We ran r2SCAN+rVV10 on HfVSeTe3 (Pm) (lattice fixed to that of HfNbSeTe3) and found that its compression modulus is 27 GPa.